Simulation summary

At the r2SCAN + T-matrix level, Fe_{Sn} in rutile stannic oxide (P4₂/mnm) (+1 charge state with 3 unpaired e⁻) (remark: not checked against measurements; the defect's scattering is probably a little low; a charged defect's resonance can depend on the cell's size; leaves out scattering by the defect's spin or reorientation; the change in the bonds probably reaches beyond the atoms calculated) shows a lowest resonant phonon-scattering frequency (sharp or broad, from the scattering phase shifts) of 6.1 THz.
At the rev-vdW-DF2 level, SiH3SiH2 adsorbed on Ni/Si-terminated NiSi(111) precovered with 8.6 CO per nm² (1.16 nm² cell) (remark: the surface itself rearranges; the layer rearranges into a higher form than its reference, and a lower one may exist) shows a net Bader charge on the adsorbate of 0.21 e, a work function change on adsorption of -0.28 eV and a highest harmonic wavenumber of the adsorbate of 2219 cm-1.
According to HSE06 on r2SCAN geometries, an O atom (bonded to 1 In and 2 Ga; 3.46 Å from the defect) at an O vacancy (charge +2; the missing O was bonded to 1 In and 2 Ga; nearest metals Ga at 2.0 Å, Ga at 2.1 Å, In at 2.2 Å, Ga at 3.3 Å and Ga at 3.5 Å) in non-crystalline In-Ga oxide of metal composition In:Ga = 1:2 (remark: such values missed their lab check; a learned potential made the glass) has a quadrupole coupling C_Q of ¹⁷O of 4.90 MHz.
According to harmonic transition-state theory on RPBE//rev-vdW-DF2, the reaction Ir(hfac)(CO)2* → Ir(hfac)(CO)* + CO* on Ir(111) precovered with 5.6 CO per nm² (1.61 nm² cell, hfac: hexafluoroacetylacetonate) (remark: may be too fast, as any rise to the separated fragments isn't counted) has a log10 of the reaction probability per collision from the gas (300 °C, if the layer doesn't block it) of -30.9.
At the DD-PBE0 on HSE06 geometries level, V_{Y}-Si_{Y} in C-type yttrium(III) oxide (charge -1, spin 1/2, on the Y site with 6 O at a mean 2.28 Å and the Y site with 6 O at a mean 2.28 Å, about C1 symmetry, nucleus: Y with 6 O at 2.24 to 2.33 Å, 4.96 Å from the atom with the most spin) (remark: this charge is never the stable one) shows a net spin on the atom (in its Voronoi cell) of 0.001 electrons.
According to r2SCAN meta-GGA, an O atom (bonded to 1 In and 3 Zn; 3.11 Å from the defect) at interstitial H (charge -1; as H on metal; nearest metals Zn at 1.6 Å, Zn at 1.7 Å, In at 3.1 Å, In at 3.4 Å and Zn at 3.4 Å) in amorphous InGaZnO_x (In/Ga/Zn molar ratio 5/1/6) (remark: not checked against measurements; a learned potential made the glass; usually not the lowest form at this charge; includes a lasting rearrangement of the glass; without the cell's charged background, about 0.2 eV higher per unit of positive charge; with the core hole its sign may differ) has an initial-state O 1s binding-energy shift (relative to its element's mean in the defect-free film) of 0.55 eV and an initial-state O 1s binding-energy shift (relative to the same atom without the defect) of 0.35 eV.
According to PBEsol ΔSCF on r2SCAN+rVV10 geometries, a surface Si atom (bonded to 3 N, and to F of the adsorbate; 0.4 Å below the adsorbate-free surface's top heavy atom) beside intact adsorbed CF4 on bare β-Si₃N₄ (0001) surface (at a coverage of 0.67/nm²) (remark: its lab check passed, but had no case like this; the surface is metastable, as it has a lower form; at best metastable, as a reacted form is lower) has a core-level Si 2p3/2 binding energy (from the vacuum level of the adsorbate-free surface, calibrated to one measured line) of 107.48 eV and a core-level Si 2p3/2 binding-energy shift (relative to the substrate's own line) of 0.75 eV.
According to PBE0-D3(BJ)/SMD//B3LYP-D4, the aqueous cleavage of the In-P bond of In(OH)2(H2O)-PH2 (a cluster model of InP) by water (3 further explicit waters, in pure water, hydrolysis) (remark: this method missed its lab check; the change with temperature is unreliable; the metal has fewer neighbors than in many solids, so may react far more easily than its film; the metal may hold too few waters; ωB97M-V's barriers on metals are below measured ones) has a log10 of the Eyring rate per bond in s⁻¹ (80 °C, in pure water) of 1.2 and a log10 of the Eyring rate per bond in s⁻¹ (160 °C, in pure water) of 1.8.
At the DD-PBE0 on HSE06 geometries level, S_{O}-Ca_{Hf} in m-hafnium dioxide (charge -1, spin 1/2, on the O site with 3 Hf at a mean 2.08 Å, about C1 symmetry, nucleus: S with 2 O at 2.35 to 2.57 Å, 3 Hf at 2.43 to 2.75 Å and 1 Ca at 2.90 Å, part of the defect and with the most spin) (remark: this charge is never the stable one; the isotropic part lacks core polarization) shows an isotropic ³³S hyperfine coupling a of 24.8 MHz and an axial ³³S hyperfine coupling b (A∥ = a + 2b) of 62.5 MHz.
At the PBEsol + Kubo-Greenwood level, a random distribution of Mo on the Si sublattice of molybdenum disilicide (MoSi₂) (I4/mmm) (18% of Si sites or 12.2 defects per 100 total sites, initial magnetic moments parallel, no phonons, isotropic average) (remark: the true value may be far higher, owing to localization; the host has few or slow carriers, so it may be off severalfold; run without spin, though such a defect may be magnetic; a cell changed shape, which a film might not allow; relaxed without spin) shows a residual resistivity of one spin channel alone (spin parallel to the starting moments) of 630 μΩ cm and a residual resistivity of one spin channel alone (spin antiparallel to the starting moments) of 630 μΩ cm.
At the r2SCAN meta-GGA level, Cu_{Hf} in hafnon (hafnium orthosilicate) (net magnetization 4 μB (q = +1), 3 μB (q = 0)) (remark: the same atoms are lower as another defect; the spin is unsure; one charge would lose its carrier to a band; such barriers missed their lab check, and real ones can be far lower) shows a classical capture barrier from the configuration-coordinate curves (hole capture at charge 0) of 0.14 eV.
According to r2SCAN meta-GGA, interstitial O₂ in a-InGaZnO with In:Ga:Zn = 2:1:2 (remark: a learned potential made the glass; not checked against measurements, and a related check on crystals missed) has a standard deviation over sites beside voids of the effective correlation energy U of 0.42 eV.
At the harmonic transition-state theory on optB88-vdW//rev-vdW-DF2 level, the reaction Co(iPr-amd)2* → Co(CH3CH(CH3)NC(CH2)NCH(CH3)CH3)(iPr-amd)* + H* on Si-terminated CoSi2(111) precovered with 6.1 H per nm² (1.49 nm² cell, iPr-amd: N,N'-diisopropylacetamidinate) (remark: the same calculation in rev-vdW-DF2 missed its lab check on clean surfaces' barriers; any barrier to entering the layer is left out; may be too fast, as any rise to the separated fragments isn't counted) shows a log10 of the reaction probability per collision from the gas (300 °C, if the layer doesn't block it) of 0.0.
According to DD-RSH-CAM, Sn_{Al} in ordered AlSb₀.₁₂₅As₀.₈₇₅ (F-43m) (ordered alloy, 16e, As×4 at 2.48 Å on average) has a distance from the Sn atom to its nearest neighbour, As (charge +1) of 2.61 Å, a displacement of the Sn atom from the lattice site (charge +1) of 0.02 Å, a distance from the Sn atom to its nearest neighbour, As (charge 0) of 2.67 Å and a displacement of the Sn atom from the lattice site (charge 0) of 0.15 Å.
At the r2SCAN ΔSCF level, V_{Ge}-S_{Ge} in diamond-cubic germanium (at the measured lattice, charge 0, atom: Ge with 1 S at 2.42 Å and 3 Ge at 2.45 to 2.48 Å, 2.4 Å from the defect) (remark: such values missed their lab check; the ground state's spin is unsure; one k-point can split like atoms by about 0.3 eV) shows a core-level Ge 2p binding-energy shift (relative to the perfect crystal) of 0.59 eV, an initial-state part of the Ge 2p shift (relative to the perfect crystal) of 0.53 eV and a final-state (screening) part of the Ge 2p shift (relative to the perfect crystal) of 0.06 eV.
At the HSE06 hybrid DFT level, La on Zr's site next to Ta on Hf's site in HfZrO4 (Pc) (polar orthorhombic phase, Hf and Zr in alternate (001) planes, charge -1, spin 1/2, about C1 symmetry, nucleus: Hf with 7 O at 2.05 to 2.26 Å, 3.83 Å from the atom with the most spin) shows a net spin on the atom (in its Voronoi cell) of 0.004 electrons and a net d spin on the atom (in its PAW sphere) of 0.003 electrons.
According to binary-encounter-Bethe (BEB) theory on G0W0 levels//ωB97X-D3(BJ), gaseous Y(NMe2)2(OH) (name: bis(dimethylamido)(hydroxo)yttrium) (remark: not checked against measurements) has an electron-impact ionization rate coefficient (Maxwellian electrons, kT = 2 eV) of 1.2e-15 m³/s, an electron-impact ionization rate coefficient (Maxwellian electrons, kT = 3 eV) of 7.5e-15 m³/s, an electron-impact ionization rate coefficient (Maxwellian electrons, kT = 5 eV) of 4e-14 m³/s and an electron-impact ionization rate coefficient (Maxwellian electrons, kT = 10 eV) of 1.9e-13 m³/s.
According to r2SCAN+rVV10, a free-standing (100) film of 8 cation layers cut from tetragonal (P42/nmc) ZrO2 (indexed on a 3.6 × 3.6 × 5.2 Å cell, 2×1 cell, bare) (remark: not checked against measurements; it may have no barrier to the lower form; only metastable) has a surface stress along the cell's 10.41 Å edge (positive if tensile) of 0.48 N/m, a surface stress perpendicular to the cell's 10.41 Å edge (positive if tensile) of 6.88 N/m and a magnitude of the shear surface stress along the cell's 10.41 Å edge of 0.06 N/m.
At the HSE06 hybrid DFT level, Rh_{Mo} in 2H-molybdenum ditelluride (remark: this charge state isn't settled) shows a distance from the Rh atom to its nearest neighbour, Te (charge +2) of 2.61 Å and a displacement of the Rh atom from the lattice site (charge +2) of 0.25 Å.
At the r2SCAN meta-GGA level, GaAlAs2 (P-4m2) with Be on 12.5% of the Ga sites (1.4×10²¹ cm⁻³) (ordered alloy, periodic array of neutral dopants, at the undoped r2SCAN lattice, no spin-orbit coupling) (remark: the same calculation in HSE06 missed its lab check) shows an optical effective mass along c (undoped host with as many holes in rigid bands) of 0.510 m_e and an optical effective mass perpendicular to c (undoped host with as many holes in rigid bands) of 0.510 m_e.
According to HSE06 on r2SCAN geometries, a Ga atom (bonded to 4 O at 1.82 to 1.88 Å) (the highest in coupling of 3 such) in amorphous InGaZnO_x (In/Ga/Zn molar ratio 1/4/1) (defect-free, melt-quenched sample 3) (remark: such values missed their lab check; a learned potential made the glass) has a quadrupole coupling C_Q of ⁷¹Ga of 21.6 MHz.
At the PBEsol on rescaled r2SCAN geometries level, Sᵢ in tantalum monocarbide (TaC) (Fm-3m) (kick-out geometry (lowest energy), S in the C site with the ejected C nearby, neighbours of S: 1 C, 6 Ta, host C moved off lattice positions, S₂(g) reference) (remark: not checked against measurements; the small cell strains the interstitial, raising its energy) shows a solution energy (without zero-point energy) of 6.23 eV and a solution energy (with zero-point energy from r2SCAN) of 6.28 eV.
At the r2SCAN+rVV10 on rescaled r2SCAN geometries level, I trapped at a vacancy of N in TaN (P-6m2) (I next to 6 Ta and 8 N, including the vacancy's formation, I taken from HI with release of H2, removed N referred to the pure element) (remark: not checked against measurements; the small cell strains the trapped impurity, raising its energy) shows a solution energy (without zero-point energy) of 12.84 eV and a solution energy (with zero-point energy from r2SCAN) of 12.88 eV.
According to r2SCAN molecular dynamics, the recoil ejection of AlCl2 from the surface of OH-bearing amorphous Al₂O₃ in reconstructed form, with OH exchanged for Cl at 5.4 per nm² (one run with AlCl₂ recoiling as a unit at an initial 23.68 eV along the outward normal, bound to the surface by 2 Al–O bonds, its Al starting 1.77 Å below the uppermost atom, 1.11 nm² supercell at 0 K) (remark: a learned potential made the glass) has a rise of the AlCl2 (at 61.57 fs) of 3.56 Å, a rise of the AlCl2 (at 72.07 fs) of 4.05 Å, a rise of the AlCl2 (at 82.57 fs) of 4.51 Å and a rise of the AlCl2 (at 94.57 fs) of 5.02 Å.